Calculated properties

Tetrakis(ethylmethylamido)hafnium adsorbed on β-Si3N4(0001) terminated with 6.0 Cl/nm² and 6.0 NH/nm² (1.50 nm² surface unit cell) was studied in ωB97M-V//r2SCAN+rVV10 (remark: not checked against measurements), where its molecular adsorption energy (negative if bound) equals -0.78 eV.

MoO2Cl2 adsorbed on a full inhibitor layer of butylphosphonic acid (bound by BuPO3H2 + OH* → PC4H10O3* + H2O; 1.4 per nm²), less one molecule per cell, on model native oxide of W: a-WO3, 4.1 OH nm⁻² (surface cell area 1.46 nm², p = 10 Pa) was studied in transition-state theory on rev-vdW-DF2//r2SCAN+rVV10 (remark: not checked against measurements; one patch of a glass that a learned potential made; with estimated vibrations), where its log10 of the equilibrium fractional coverage by the intact molecule, ignoring reactions (400 °C) equals -8.7.

Within rev-vdW-DF2//r2SCAN+rVV10, TiBr4 adsorbed on a full inhibitor layer of aniline (bound by aniline → C6H6N* + ½ H2; 5.4 per nm²) on bare copper(111) (1.48 nm² surface unit cell) (remark: not checked against measurements) is found to have a molecular adsorption energy (negative if bound) of -0.39 eV.

Bis(N,N'-diisopropylacetamidinato)cobalt adsorbed on a-SiO2 (4.1 OH/nm²) (1.45 nm² surface unit cell) was studied in r2SCAN+rVV10 (remark: not checked against measurements; one patch of a glass that a learned potential made; the slab has a lower form), where its molecular adsorption energy (negative if bound) equals -1.51 eV.

The reaction MoOCl4 → MoCl4* + O* on bare Ru(10-10) (0.92 nm² cell) was studied in optB88-vdW//r2SCAN+rVV10 (remark: r2SCAN+rVV10 missed its lab check on barriers; a higher saddle may lie on the way; its electronic state is in doubt; r2SCAN+rVV10's magnetism here may be an artefact), where its transition-state energy (relative to the separated reactants) equals -5.15 eV.

Within transition-state theory on rev-vdW-DF2//r2SCAN+rVV10, the reaction Mo(MeCp)(CO)(NO)* + H2 → MoH(CO)(NO)* + MeCpH on AlN(0001), with NH2 on three in four of the top Al atoms and NH3 on the rest, carrying the product of Mo(MeCp)(CO)2(NO) → Mo(MeCp)(CO)(NO)* + CO (surface cell area 1.00 nm², p = 10 Pa) (remark: not checked against measurements; other bonds change too; the adsorbed and transition states count from slightly different forms of the surface; the polar slab has an unscreened field; the reference surface relaxed to a lower form) is found to have a log10 of the net rate per site in s⁻¹, ignoring competing reactions (150 °C) of -13.8, a log10 of the net rate per site in s⁻¹, ignoring competing reactions (250 °C) of -10.5, a log10 of the net rate per site in s⁻¹, ignoring competing reactions (350 °C) of -8.3 and a log10 of the net rate per site in s⁻¹, ignoring competing reactions (450 °C) of -6.7.

Within r2SCAN+rVV10, the reaction [C8H17S]* + MoCl5 → Cl* + [C8H17S]MoCl4* at a full inhibitor layer of 1-octanethiol (bound by OctSH → C8H17S* + ½ H2; 6.1 per nm²), less one molecule per cell, on bare tungsten(110) (1.48 nm² surface unit cell) (remark: not checked against measurements) is found to have a reaction energy (from the separated reactants to the adsorbed products) of -4.04 eV.

Within transition-state theory on optB88-vdW//r2SCAN+rVV10, the reaction Mo(CO)6 → Mo(CO)5* + CO* at a full inhibitor layer of hexanethiol (bound by HexSH → C6H13S* + ½ H2; 5.6 per nm²) on bare (100) face of TiN (surface cell area 1.78 nm², p = 10 Pa) (remark: not checked against measurements; from a constrained structure, not a true saddle; its electronic state is in doubt; with estimated vibrations) is found to have a log10 of the rate constant of the reaction from the adsorbed state in s⁻¹ (250 °C) of -72.1.

Tetrakis(ethylmethylamido)hafnium adsorbed on bare cobalt(0001) (1.47 nm² surface unit cell) was studied in RPBE//r2SCAN+rVV10 (remark: not checked against measurements), where its molecular adsorption energy (negative if bound) equals 1.31 eV.

Within transition-state theory on HSE06-D3(BJ)//r2SCAN+rVV10, the reaction O-[C3H9Si]* + Hf(OtBu)4 → O-Hf(OtBu)3* + [C3H9Si]OtBu (Hf(OtBu)4 = tetrakis(tert-butoxo)hafnium) at a full inhibitor layer of (dimethylamino)trimethylsilane (bound by SiMe3(NMe2) + H* → SiC3H9* + C2H7N; 2.5 per nm²) on a-HfO2 (6.7 OH/nm²) (surface cell area 1.19 nm², p = 10 Pa) (remark: not checked against measurements; crowded by its periodic images; one patch of a glass that a learned potential made; with estimated vibrations) is found to have a log10 of the net rate per site in s⁻¹, ignoring competing reactions (150 °C) of -21.1, a log10 of the net rate per site in s⁻¹, ignoring competing reactions (250 °C) of -18.4 and a log10 of the net rate per site in s⁻¹, ignoring competing reactions (350 °C) of -16.5.

The reaction O-[C6H11]* + Ru(EtCp)2 → O-Ru(EtCp)* + [C6H11]EtCp (Ru(EtCp)2 = bis(ethylcyclopentadienyl)ruthenium) at a full inhibitor layer of 3-hexyne (bound by hexyne + H* → C6H11*; 2.7 per nm²), less one molecule per cell, on Mo native oxide, modeled as a-MoO3 with 4.1 OH/nm² (surface cell area 1.46 nm², p = 10 Pa) was studied in transition-state theory on rev-vdW-DF2//r2SCAN+rVV10 (remark: not checked against measurements; one patch of a glass that a learned potential made; with estimated vibrations), where its log10 of the rate constant of the reaction from the adsorbed state in s⁻¹ (250 °C) equals -21.4.

H2 adsorbed on amorphous TiO2 with 4.1 OH per nm², carrying the product of O-H* + Ru(chd)(CO)3 → O-Ru(CO)3(chd·H)* (1.46 nm² surface unit cell) was studied in ωB97M-V//r2SCAN+rVV10 (remark: not checked against measurements; one patch of a glass that a learned potential made), where its molecular adsorption energy (negative if bound) equals -0.15 eV.

Within rev-vdW-DF2//r2SCAN+rVV10, the reaction Ru(tmm)(CO)3 → Ru(tmm)(CO)2* + CO* (Ru(tmm)(CO)3 = tricarbonyl(trimethylenemethane)ruthenium) at a full inhibitor layer of pyridine (bound by pyridine → C5H4N* + ½ H2; 4.2 per nm²), less one molecule per cell, on bare platinum(111) (1.67 nm² surface unit cell) (remark: not checked against measurements; the inhibitors move aside, over an unknown barrier) is found to have a reaction energy (from the separated reactants to the adsorbed products) of -0.70 eV.

Within RPBE//r2SCAN+rVV10, an inhibitor layer of pyridine (bound by pyridine → pyridine*) on Ru(0001) surface covered by disordered RuO2 with 3.8 OH/nm² (Ru native-oxide model) (1.57 nm² surface unit cell) (remark: r2SCAN+rVV10 missed its lab check on layers' densities and losses; its electronic state is in doubt; one patch of a glass that a learned potential made) is found to have a reaction energy per added molecule (from 0 to 0.6 per nm²) of -0.61 eV.

Within transition-state theory on r2SCAN+rVV10, MoOCl4 adsorbed on a-InGaZnO4 (6.9 OH/nm²) (1.16 nm² surface unit cell) (remark: not checked against measurements; includes a rearrangement of the surface; one patch of a glass that a learned potential made; the adsorbed molecule has a nearly broken bond; the slab has a lower form) is found to have a Arrhenius activation energy of molecular desorption (250 °C) of 2.54 eV, a log10 of the prefactor of molecular desorption in s⁻¹ (250 °C) of 17.7, a log10 of the rate constant of molecular desorption in s⁻¹ (150 °C) of -12.6, a log10 of the rate constant of molecular desorption in s⁻¹ (250 °C) of -6.8, a log10 of the rate constant of molecular desorption in s⁻¹ (350 °C) of -2.9 and a log10 of the rate constant of molecular desorption in s⁻¹ (450 °C) of 0.0.

The reaction MoO2Cl2 → MoOCl2* + O* at a full inhibitor layer of aniline (bound by aniline → C6H6N* + ½ H2; 3.9 per nm²) on Mo(110), with half a layer of O in threefold hollows (2×1) (1.82 nm² cell, gas at 10 Pa) was studied in transition-state theory on rev-vdW-DF2//r2SCAN+rVV10 (remark: not checked against measurements; from a constrained structure, not a true saddle; the product can fall back, so it assumes a further step that takes 1 s; the top may be a constrained point on the way into the layer; with estimated vibrations), where its log10 of the net rate per site in s⁻¹, ignoring competing reactions (250 °C) equals -15.2, its log10 of the net rate per site in s⁻¹, ignoring competing reactions (400 °C) equals -14.9 and its log10 of the net rate per site in s⁻¹, ignoring competing reactions (550 °C) equals -14.7.